Within r²SCAN+rVV10, orthorhombic AsTe3 [Cmmm] is found to have an As-4s N(EF) per eV per As atom of 0.039, an As-4p N(EF) per eV per As atom of 0.47, a Te-5s N(EF) per eV per Te atom of 0.034 and a Te-5p N(EF) per eV per Te atom of 0.48.
Within r²SCAN, cubic intermetallic MnNiZnGa [F-43m] is found to have a Mn-3d N(EF) per eV per Mn atom of 0.43, a Ni-3d N(EF) per eV per Ni atom of 0.58, a Zn-3d N(EF) per eV per Zn atom of 0.008, a Ga-4s N(EF) per eV per Ga atom of 0.055 and a Ga-4p N(EF) per eV per Ga atom of 0.26.
hexagonal TaNbGaC (tantalum niobium gallium carbide) [P-6m2] was studied in r²SCAN, where its Ta-5d N(EF) per eV per Ta atom equals 0.62, its Nb-4d N(EF) per eV per Nb atom equals 0.73, its Ga-4s N(EF) per eV per Ga atom equals 0.004, its Ga-4p N(EF) per eV per Ga atom equals 0.13 and its C-2p N(EF) per eV per C atom equals 0.063.
Within r²SCAN, Sc3Ag4Si4 [Immm] is found to have a Sc-3d N(EF) per eV per Sc atom of 0.50, an Ag-4d N(EF) per eV per Ag atom of 0.053 and a Si-3p N(EF) per eV per Si atom of 0.16.
Within r²SCAN, orthorhombic LaTa4Ge2 (lanthanum tantalum germanide) [Cmmm] is found to have a La-5d N(EF) per eV per La atom of 0.37, a La-4f N(EF) per eV per La atom of 0.080, a Ta-5d N(EF) per eV per Ta atom of 0.76, a Ge-4s N(EF) per eV per Ge atom of 0.009 and a Ge-4p N(EF) per eV per Ge atom of 0.13.
tetragonal intermetallic Ti2VFe3 [P4/mmm] was studied in r²SCAN, where its Ti-3d N(EF) per eV per Ti atom equals 0.38, its V-3d N(EF) per eV per V atom equals 0.46 and its Fe-3d N(EF) per eV per Fe atom equals 0.55.
YPt3Si [P4mm] was studied in r²SCAN, where its Y-4d N(EF) per eV per Y atom equals 0.65, its Pt-5d N(EF) per eV per Pt atom equals 0.24 and its Si-3p N(EF) per eV per Si atom equals 0.37.
tetragonal intermetallic RuPd2In3 [P4/mmm] was studied in r²SCAN, where its Ru-4d N(EF) per eV per Ru atom equals 0.63, its Pd-4d N(EF) per eV per Pd atom equals 0.21, its In-5s N(EF) per eV per In atom equals 0.041 and its In-5p N(EF) per eV per In atom equals 0.23.
Within r²SCAN, CaPt6Ga12 [R-3m] is found to have a Ca-3d N(EF) per eV per Ca atom of 0.085, a Pt-5d N(EF) per eV per Pt atom of 0.11, a Ga-4s N(EF) per eV per Ga atom of 0.045 and a Ga-4p N(EF) per eV per Ga atom of 0.14.
orthorhombic TlGdAgTe3 (thallium gadolinium silver telluride) [Cmcm] was studied in r²SCAN+rVV10, where its Te-5p N(EF) per eV per Te atom equals 0.77.
Within r²SCAN, tetragonal intermetallic Ca2MgPd3Sn4 [P-4m2] is found to have a Ca-3d N(EF) per eV per Ca atom of 0.35, a Pd-4d N(EF) per eV per Pd atom of 0.26, a Sn-5s N(EF) per eV per Sn atom of 0.057 and a Sn-5p N(EF) per eV per Sn atom of 0.60.
cubic intermetallic ScMnZn4 [F-43m] was studied in r²SCAN, where its Sc-3d N(EF) per eV per Sc atom equals 0.87, its Mn-3d N(EF) per eV per Mn atom equals 0.75 and its Zn-3d N(EF) per eV per Zn atom equals 0.011.